r2SCAN predicts that tetragonal Sc<sub>2</sub>Sr (space group I4/mmm) has a spin polarization of the current (negative for minority spin) of 0.00 %, a minimum plasma frequency over all directions of 0.96 eV, a ħω_p (largest principal component) of 3.04 eV, a bulk resistivity times mean free path, ρ<sub>0λ</sub> of 22.5 10⁻¹⁶ Ω m², a ρλ figure of merit along the optimum axis of 15.8 10⁻¹⁶ Ω m² and a ρλ along the worst axis of 145.2 10⁻¹⁶ Ω m².
r2SCAN+rVV10 gives cubic PdSbTe (space group P2<sub>1</sub>3) a spin polarization of the current (negative for minority spin) of 0.00 %, a r.m.s. velocity on the Fermi surface of 5.58 10⁵ m/s, a minimum plasma frequency over all directions of 3.76 eV, a bulk resistivity times mean free path, ρ<sub>0λ</sub> of 20.2 10⁻¹⁶ Ω m², a ρλ figure of merit along the optimum axis of 20.2 10⁻¹⁶ Ω m² and a ρλ along the worst axis of 20.2 10⁻¹⁶ Ω m².
r2SCAN gives Ti4C3 (space group C2/m) a spin polarization of the current (negative for minority spin) of 0.00 %, a minimum plasma frequency over all directions of 2.77 eV, a ħω_p (largest principal component) of 3.57 eV, a bulk resistivity times mean free path, ρ<sub>0λ</sub> of 17.8 10⁻¹⁶ Ω m², a ρλ figure of merit along the optimum axis of 14.2 10⁻¹⁶ Ω m² and a ρλ along the worst axis of 23.5 10⁻¹⁶ Ω m².
r2SCAN+rVV10 gives rhombohedral Sb<sub>3</sub>Te<sub>6</sub>Tl<sub>2</sub> (space group R-3m) a spin polarization of the current (negative for minority spin) of 0.00 %, a r.m.s. velocity on the Fermi surface of 3.63 10⁵ m/s, a minimum plasma frequency over all directions of 2.04 eV, a bulk resistivity times mean free path, ρ<sub>0λ</sub> of 35.7 10⁻¹⁶ Ω m², a ρλ figure of merit along the optimum axis of 32.0 10⁻¹⁶ Ω m² and a ρλ along the worst axis of 46.2 10⁻¹⁶ Ω m².
r2SCAN+rVV10 predicts that orthorhombic Ca<sub>4</sub>GaSi<sub>3</sub> (space group Pmm2) has a spin polarization of the current (negative for minority spin) of 0.00 %, a r.m.s. velocity on the Fermi surface of 5.12 10⁵ m/s, a minimum plasma frequency over all directions of 0.66 eV, a bulk resistivity times mean free path, ρ<sub>0λ</sub> of 43.6 10⁻¹⁶ Ω m², a ρλ figure of merit along the optimum axis of 23.2 10⁻¹⁶ Ω m² and a ρλ along the worst axis of 409.4 10⁻¹⁶ Ω m².
r2SCAN gives Nb3Te2 (space group I4/mmm) a spin polarization of the current (negative for minority spin) of 0.00 %, a minimum plasma frequency over all directions of 1.59 eV, a ħω_p (largest principal component) of 5.06 eV, a bulk resistivity times mean free path, ρ<sub>0λ</sub> of 17.0 10⁻¹⁶ Ω m², a ρλ figure of merit along the optimum axis of 12.1 10⁻¹⁶ Ω m² and a ρλ along the worst axis of 91.9 10⁻¹⁶ Ω m².
r2SCAN gives Sc2RuCu (space group P4/mmm) a spin polarization of the current (negative for minority spin) of 0.00 %, a minimum plasma frequency over all directions of 4.58 eV, a ħω_p (largest principal component) of 6.15 eV, a bulk resistivity times mean free path, ρ<sub>0λ</sub> of 10.2 10⁻¹⁶ Ω m², a ρλ figure of merit along the optimum axis of 8.2 10⁻¹⁶ Ω m² and a ρλ along the worst axis of 11.6 10⁻¹⁶ Ω m².
r2SCAN gives tetragonal Al<sub>2</sub>CaGa<sub>2</sub> (space group I4/mmm) a spin polarization of the current (negative for minority spin) of 0.00 %, a minimum plasma frequency over all directions of 3.11 eV, a ħω_p (largest principal component) of 5.16 eV, a bulk resistivity times mean free path, ρ<sub>0λ</sub> of 19.1 10⁻¹⁶ Ω m², a ρλ figure of merit along the optimum axis of 15.8 10⁻¹⁶ Ω m² and a ρλ along the worst axis of 32.8 10⁻¹⁶ Ω m².
r2SCAN predicts that orthorhombic AsK<sub>2</sub>Pt (space group Cmcm) has a spin polarization of the current (negative for minority spin) of -29 %, a minimum plasma frequency over all directions of 0.49 eV, a ħω_p (largest principal component) of 3.55 eV, a bulk resistivity times mean free path, ρ<sub>0λ</sub> of 46.6 10⁻¹⁶ Ω m², a ρλ figure of merit along the optimum axis of 17.0 10⁻¹⁶ Ω m² and a ρλ along the worst axis of 754.3 10⁻¹⁶ Ω m².
r2SCAN gives orthorhombic NiPt<sub>2</sub>Ta (space group Pmmn) a spin polarization of the current (negative for minority spin) of 0.00 %, a minimum plasma frequency over all directions of 2.64 eV, a ħω_p (largest principal component) of 4.67 eV, a bulk resistivity times mean free path, ρ<sub>0λ</sub> of 15.1 10⁻¹⁶ Ω m², a ρλ figure of merit along the optimum axis of 11.0 10⁻¹⁶ Ω m² and a ρλ along the worst axis of 32.9 10⁻¹⁶ Ω m².
r2SCAN gives A15 AuZr<sub>3</sub> a spin polarization of the current (negative for minority spin) of 0.00 %, a minimum plasma frequency over all directions of 3.67 eV, a ħω_p (largest principal component) of 3.67 eV, a bulk resistivity times mean free path, ρ<sub>0λ</sub> of 14.0 10⁻¹⁶ Ω m², a ρλ figure of merit along the optimum axis of 14.0 10⁻¹⁶ Ω m² and a ρλ along the worst axis of 14.0 10⁻¹⁶ Ω m².
r2SCAN gives orthorhombic PtSc<sub>4</sub>Te (space group Pnma) a spin polarization of the current (negative for minority spin) of 0.00 %, a minimum plasma frequency over all directions of 1.01 eV, a ħω_p (largest principal component) of 3.48 eV, a bulk resistivity times mean free path, ρ<sub>0λ</sub> of 26.0 10⁻¹⁶ Ω m², a ρλ figure of merit along the optimum axis of 10.5 10⁻¹⁶ Ω m² and a ρλ along the worst axis of 99.0 10⁻¹⁶ Ω m².
r2SCAN predicts that rhombohedral Al<sub>4</sub>C<sub>5</sub>Ti<sub>2</sub> (space group R-3m) has a spin polarization of the current (negative for minority spin) of 0.00 %, a minimum plasma frequency over all directions of 0.77 eV, a ħω_p (largest principal component) of 3.11 eV, a bulk resistivity times mean free path, ρ<sub>0λ</sub> of 32.1 10⁻¹⁶ Ω m², a ρλ figure of merit along the optimum axis of 22.2 10⁻¹⁶ Ω m² and a ρλ along the worst axis of 287.8 10⁻¹⁶ Ω m².
r2SCAN gives cubic C<sub>4</sub>Nb<sub>3</sub>Sc (space group Pm-3m) a spin polarization of the current (negative for minority spin) of 0.00 %, a minimum plasma frequency over all directions of 5.77 eV, a ħω_p (largest principal component) of 5.77 eV, a bulk resistivity times mean free path, ρ<sub>0λ</sub> of 10.7 10⁻¹⁶ Ω m², a ρλ figure of merit along the optimum axis of 10.7 10⁻¹⁶ Ω m² and a ρλ along the worst axis of 10.7 10⁻¹⁶ Ω m².
r2SCAN gives orthorhombic AuMgZn (space group Pnma) a spin polarization of the current (negative for minority spin) of 0.00 %, a minimum plasma frequency over all directions of 6.60 eV, a ħω_p (largest principal component) of 7.29 eV, a bulk resistivity times mean free path, ρ<sub>0λ</sub> of 10.7 10⁻¹⁶ Ω m², a ρλ figure of merit along the optimum axis of 10.0 10⁻¹⁶ Ω m² and a ρλ along the worst axis of 12.0 10⁻¹⁶ Ω m².
r2SCAN gives C49 hafnium disilicide (space group Cmcm) a spin polarization of the current (negative for minority spin) of 0.00 %, a minimum plasma frequency over all directions of 2.66 eV, a ħω_p (largest principal component) of 4.67 eV, a bulk resistivity times mean free path, ρ<sub>0λ</sub> of 22.7 10⁻¹⁶ Ω m², a ρλ figure of merit along the optimum axis of 16.6 10⁻¹⁶ Ω m² and a ρλ along the worst axis of 40.5 10⁻¹⁶ Ω m².
r2SCAN predicts that orthorhombic C<sub>2</sub>Hf<sub>3</sub>O (space group Immm) has a spin polarization of the current (negative for minority spin) of 0.00 %, a minimum plasma frequency over all directions of 4.69 eV, a ħω_p (largest principal component) of 7.13 eV, a bulk resistivity times mean free path, ρ<sub>0λ</sub> of 11.4 10⁻¹⁶ Ω m², a ρλ figure of merit along the optimum axis of 9.0 10⁻¹⁶ Ω m² and a ρλ along the worst axis of 17.7 10⁻¹⁶ Ω m².
r2SCAN+rVV10 predicts that tetragonal Au<sub>3</sub>GaPd<sub>4</sub> (space group P4/mmm) has a spin polarization of the current (negative for minority spin) of 0.00 %, a r.m.s. velocity on the Fermi surface of 8.94 10⁵ m/s, a minimum plasma frequency over all directions of 5.77 eV, a bulk resistivity times mean free path, ρ<sub>0λ</sub> of 12.3 10⁻¹⁶ Ω m², a ρλ figure of merit along the optimum axis of 10.5 10⁻¹⁶ Ω m² and a ρλ along the worst axis of 13.5 10⁻¹⁶ Ω m².
r2SCAN+rVV10 predicts that LiTiO2 (space group I41/amd) has a spin polarization of the current (negative for minority spin) of 0.00 %, a r.m.s. velocity on the Fermi surface of 3.25 10⁵ m/s, a minimum plasma frequency over all directions of 1.80 eV, a bulk resistivity times mean free path, ρ<sub>0λ</sub> of 20.9 10⁻¹⁶ Ω m², a ρλ figure of merit along the optimum axis of 16.6 10⁻¹⁶ Ω m² and a ρλ along the worst axis of 44.1 10⁻¹⁶ Ω m².
r2SCAN+rVV10 predicts that Na4As3 (space group Cmcm) has a spin polarization of the current (negative for minority spin) of 0.00 %, a r.m.s. velocity on the Fermi surface of 4.73 10⁵ m/s, a minimum plasma frequency over all directions of 0.48 eV, a bulk resistivity times mean free path, ρ<sub>0λ</sub> of 66.1 10⁻¹⁶ Ω m², a ρλ figure of merit along the optimum axis of 25.4 10⁻¹⁶ Ω m² and a ρλ along the worst axis of 995.0 10⁻¹⁶ Ω m².
r2SCAN+rVV10 predicts that WC-type zirconium monotelluride has a spin polarization of the current (negative for minority spin) of 0.00 %, a r.m.s. velocity on the Fermi surface of 2.83 10⁵ m/s, a minimum plasma frequency over all directions of 0.94 eV, a bulk resistivity times mean free path, ρ<sub>0λ</sub> of 164.4 10⁻¹⁶ Ω m², a ρλ figure of merit along the optimum axis of 137.1 10⁻¹⁶ Ω m² and a ρλ along the worst axis of 182.6 10⁻¹⁶ Ω m².
r2SCAN predicts that orthorhombic S<sub>4</sub>SbSc<sub>5</sub> (space group Immm) has a spin polarization of the current (negative for minority spin) of 0.00 %, a minimum plasma frequency over all directions of 3.52 eV, a ħω_p (largest principal component) of 5.34 eV, a bulk resistivity times mean free path, ρ<sub>0λ</sub> of 13.6 10⁻¹⁶ Ω m², a ρλ figure of merit along the optimum axis of 10.9 10⁻¹⁶ Ω m² and a ρλ along the worst axis of 21.9 10⁻¹⁶ Ω m².
r2SCAN predicts that orthorhombic zirconium diphosphide (ZrP<sub>2</sub>) (space group Pnma) has a spin polarization of the current (negative for minority spin) of 0.00 %, a minimum plasma frequency over all directions of 1.58 eV, a ħω_p (largest principal component) of 2.58 eV, a bulk resistivity times mean free path, ρ<sub>0λ</sub> of 54.0 10⁻¹⁶ Ω m², a ρλ figure of merit along the optimum axis of 39.1 10⁻¹⁶ Ω m² and a ρλ along the worst axis of 96.8 10⁻¹⁶ Ω m².
r2SCAN gives tetragonal Nb<sub>2</sub>O<sub>6</sub>RbSr (space group P4/mmm) a spin polarization of the current (negative for minority spin) of 0.00 %, a minimum plasma frequency over all directions of 3.77 eV, a ħω_p (largest principal component) of 3.87 eV, a bulk resistivity times mean free path, ρ<sub>0λ</sub> of 21.1 10⁻¹⁶ Ω m², a ρλ figure of merit along the optimum axis of 20.4 10⁻¹⁶ Ω m² and a ρλ along the worst axis of 21.5 10⁻¹⁶ Ω m².
r2SCAN+rVV10 gives cubic Br<sub>6</sub>Cs<sub>2</sub>InMg (space group Fm-3m) a spin polarization of the current (negative for minority spin) of 0.00 %, a r.m.s. velocity on the Fermi surface of 4.17 10⁵ m/s, a minimum plasma frequency over all directions of 1.78 eV, a bulk resistivity times mean free path, ρ<sub>0λ</sub> of 66.5 10⁻¹⁶ Ω m², a ρλ figure of merit along the optimum axis of 66.5 10⁻¹⁶ Ω m² and a ρλ along the worst axis of 66.5 10⁻¹⁶ Ω m².
r2SCAN+rVV10 gives hexagonal PbSe<sub>2</sub>Ta (space group P-6m2) a spin polarization of the current (negative for minority spin) of 0.00 %, a r.m.s. velocity on the Fermi surface of 6.29 10⁵ m/s, a minimum plasma frequency over all directions of 2.30 eV, a bulk resistivity times mean free path, ρ<sub>0λ</sub> of 21.8 10⁻¹⁶ Ω m², a ρλ figure of merit along the optimum axis of 17.0 10⁻¹⁶ Ω m² and a ρλ along the worst axis of 50.7 10⁻¹⁶ Ω m².
r2SCAN gives orthorhombic NaNb<sub>2</sub>O<sub>4</sub> (space group Imm2) a spin polarization of the current (negative for minority spin) of -17 %, a minimum plasma frequency over all directions of 0.35 eV, a ħω_p (largest principal component) of 2.93 eV, a bulk resistivity times mean free path, ρ<sub>0λ</sub> of 23.2 10⁻¹⁶ Ω m², a ρλ figure of merit along the optimum axis of 15.6 10⁻¹⁶ Ω m² and a ρλ along the worst axis of 562.1 10⁻¹⁶ Ω m².
r2SCAN gives orthorhombic TiW<sub>3</sub> (space group Immm) a spin polarization of the current (negative for minority spin) of 0.00 %, a minimum plasma frequency over all directions of 4.84 eV, a ħω_p (largest principal component) of 6.28 eV, a bulk resistivity times mean free path, ρ<sub>0λ</sub> of 8.9 10⁻¹⁶ Ω m², a ρλ figure of merit along the optimum axis of 7.6 10⁻¹⁶ Ω m² and a ρλ along the worst axis of 11.7 10⁻¹⁶ Ω m².
r2SCAN gives ScMo (space group P4/nmm) a spin polarization of the current (negative for minority spin) of 0.00 %, a minimum plasma frequency over all directions of 2.64 eV, a ħω_p (largest principal component) of 4.39 eV, a bulk resistivity times mean free path, ρ<sub>0λ</sub> of 14.1 10⁻¹⁶ Ω m², a ρλ figure of merit along the optimum axis of 11.5 10⁻¹⁶ Ω m² and a ρλ along the worst axis of 25.9 10⁻¹⁶ Ω m².
r2SCAN predicts that hexagonal GeTa<sub>2</sub>V<sub>3</sub> (space group P6<sub>3</sub>/mmc) has a spin polarization of the current (negative for minority spin) of 0.00 %, a minimum plasma frequency over all directions of 2.84 eV, a ħω_p (largest principal component) of 3.66 eV, a bulk resistivity times mean free path, ρ<sub>0λ</sub> of 12.4 10⁻¹⁶ Ω m², a ρλ figure of merit along the optimum axis of 9.4 10⁻¹⁶ Ω m² and a ρλ along the worst axis of 14.8 10⁻¹⁶ Ω m².
r2SCAN predicts that Mo3Ru (space group Pm-3n) has a spin polarization of the current (negative for minority spin) of 0.00 %, a minimum plasma frequency over all directions of 5.04 eV, a ħω_p (largest principal component) of 5.04 eV, a bulk resistivity times mean free path, ρ<sub>0λ</sub> of 7.9 10⁻¹⁶ Ω m², a ρλ figure of merit along the optimum axis of 7.9 10⁻¹⁶ Ω m² and a ρλ along the worst axis of 7.9 10⁻¹⁶ Ω m².
r2SCAN predicts that rhombohedral BrMo<sub>3</sub>S<sub>3</sub> (space group R-3) has a spin polarization of the current (negative for minority spin) of 0.00 %, a minimum plasma frequency over all directions of 1.43 eV, a ħω_p (largest principal component) of 1.57 eV, a bulk resistivity times mean free path, ρ<sub>0λ</sub> of 38.5 10⁻¹⁶ Ω m², a ρλ figure of merit along the optimum axis of 36.8 10⁻¹⁶ Ω m² and a ρλ along the worst axis of 42.6 10⁻¹⁶ Ω m².